DFT results

crystal  space group  method  result
Ba₂Fe₃IrAs₄  P4/nmm, #129  r2SCAN  crystallographic density D_x 7.21 g/cm^3; signed distance to the hull of all other phases (positive above) 16 meV per atom; cohesive energy 4.36 eV atom⁻¹; Fermi-level density of states 0.29 per eV per atom
Cs₄CaI₆  R3̄c, #167  r2SCAN  crystallographic density D_x 3.87 g/cm^3; cohesive energy 2.95 eV atom⁻¹